First-principles data

formula	symmetry	system	observed	functional	result
As₄Mo₃Nb	Pm, monoclinic	(001) in-plane biaxial strain of +1%	-	GGA-PBEsol	cell parameter a 6.047 angstrom; lattice parameter b 3.412 angstrom; lattice constant c 6.368 angstrom; crystal density 8.601 g/cm3; avg. NN distance r_NN 2.534 angstrom; shortest bond length from As to its first coordination sphere 2.505 angstrom
ordered W₀.₅Mo₀.₅SeTe	P3m1, trigonal	(0001) in-plane biaxial strain of -1%	-	rev-vdW-DF2	cell parameter a 3.384 angstrom; lattice constant c 13.65 angstrom; crystal density 8.496 g/cm3; avg. NN distance r_NN 2.607 angstrom; shortest bond length from Se to its first coordination sphere 2.548 angstrom; longest Se–X distance (X = first-shell neighbor) 2.555 angstrom
PbHgTe2	R3m	+2.4% biaxial strain in the (0001) plane	-	r2SCAN+D3(BJ)	cell parameter a 4.676 angstrom; lattice constant c 24.84 angstrom; crystal density 7.021 g/cm3; avg. NN distance r_NN 2.918 angstrom; shortest bond length from Hg to its first coordination sphere 2.770 angstrom; longest Hg–X distance (X = first-shell neighbor) 3.083 angstrom
ordered Mg₀.₆Zn₀.₄O	I4/mmm, tetragonal	-	-	GGA-PBE	cell parameter a 3.029 angstrom; lattice constant c 21.43 angstrom; crystal density 4.791 g/cm3; avg. NN distance r_NN 2.126 angstrom; shortest bond length from Zn to its first coordination sphere 2.142 angstrom; longest Zn–X distance (X = first-shell neighbor) 2.173 angstrom
ordered Sn₀.₃₇₅Si₀.₁₂₅Ge₀.₅	Cm, monoclinic	(001) in-plane biaxial strain of -1%	-	GGA-PBE	cell parameter a 15.60 angstrom; lattice parameter b 4.251 angstrom; lattice constant c 7.426 angstrom; crystal density 5.096 g/cm3; avg. NN distance r_NN 2.536 angstrom; shortest bond length from Sn to its first coordination sphere 2.597 angstrom
stannite copper manganese tin sulfide	I4̄2m, tetragonal	(110) in-plane biaxial strain of +1%	unstrained Cu2MnSnS4 (tetragonal, I-42m): a = 5.506 Å, density = 4.343 g/cm³ (X-ray density)	GGA-PBEsol	cell parameter a 5.421 angstrom; lattice constant c 10.79 angstrom; crystal density 4.492 g/cm3; avg. NN distance r_NN 2.314 angstrom; shortest bond length from S to its first coordination sphere 2.281 angstrom; longest S–X distance (X = first-shell neighbor) 2.464 angstrom
HfSnS2Se2	P2/m	-1.5% biaxial strain in the (100) plane	-	PBE+D3(BJ)	cell parameter a 6.040 angstrom; lattice parameter b 3.645 angstrom; lattice constant c 6.370 angstrom; crystal density 6.152 g/cm3; avg. NN distance r_NN 2.592 angstrom; shortest bond length from Sn to its first coordination sphere 2.579 angstrom
MgZn3Te4	I-42m	+0.8% uniaxial strain along [110]	-	GGA-PBEsol	cell parameter a 6.190 angstrom; lattice constant c 12.26 angstrom; crystal density 5.168 g/cm3; avg. NN distance r_NN 2.650 angstrom; shortest bond length from Te to its first coordination sphere 2.629 angstrom; longest Te–X distance (X = first-shell neighbor) 2.773 angstrom